Computed values

* sodium- and boron-codoped wurtzite ZnO, with 25% and 25% of cation sites occupied, respectively, zero stress, one Zn₂₄Na₁₂B₁₂O₄₈ special quasirandom structure (SQS): r²SCAN+rVV10 (remark: not checked against measurements) electromechanical coupling kt² 12.4 %